normal-density amorphous SiO2 generated by bond switching, one CO2 molecule, at one cell's bottleneck, in a ring of 7 Si and 7 O atoms, centred 2.5 Å from the nearest atom of the undisturbed glass, closest contact O to O 2.49 Å, at the transition state by r2SCAN+rVV10 (remark: the glass is a bond-switching model) => maximum guest harmonic frequency in the frozen-host approximation 2420 cm-1, 2nd highest harmonic eigenfrequency of the guest with the glass immobilised 1360 cm-1, 3rd highest harmonic vibrational wavenumber of the guest in the rigid glass 630 cm-1, 4th highest harmonic frequency from the guest-only partial Hessian 630 cm-1, 5th highest harmonic frequency from the guest-only partial Hessian 260 cm-1, 6th highest harmonic frequency from the guest-only partial Hessian 210 cm-1